LiVRhGa (space group F-43m) by r2SCAN+rVV10 → net magnetic moment 0.00 μB per atom
ZnBeB2O5 (space group P21/c) by r2SCAN meta-GGA → net magnetic moment 0.00 μB per atom
NaZnP (space group P4/nmm) by HSE06 hybrid DFT → net magnetic moment 0.00 μB per atom
La2ThAl (space group Cmcm) by r2SCAN meta-GGA → net magnetic moment 0.00 μB per atom
TbAs (terbium monoarsenide) (space group Fm-3m) by r2SCAN+rVV10 (remark: 4f moments left out) → net magnetic moment 0.00 μB per atom
Y3C (space group C2/m) by r2SCAN+rVV10 → net magnetic moment 0.27 μB per atom
Ni6Ga2B (space group Fm-3m) by r2SCAN meta-GGA → net magnetic moment 0.00 μB per atom
Tl3BaInI6 (space group I4mm) by r2SCAN meta-GGA → net magnetic moment 0.00 μB per atom